compound  system  functional  remark  result
RuF on Ru(0001)  -  r2SCAN+rVV10//rev-vdW-DF2  the same calculation in rev-vdW-DF2 missed its lab check  formation energy (against Ru(s), HF(g) and H2(g)) 0.18 eV
substitutional fluorine impurity (F_O) in amorphous InGaZnO4 prepared by melt quenching at 270 K/ps  parent site O, CN = 4: Ga 1.89 Å, Zn 2.04 Å, Zn 2.04 Å, Zn 2.10 Å, Fermi level: CBM, references: ½F2, ½O2  HSE06  a learned potential made the glass; not checked against measurements; one site in one model; may include the glass's own relaxation; includes a lasting rearrangement of the glass  formation energy (charge -1) 0.18 eV
PO on Mo(110)  -  rev-vdW-DF2  this method missed its lab check  formation energy (against H2O(g), PH3(g) and H2(g)) -2.48 eV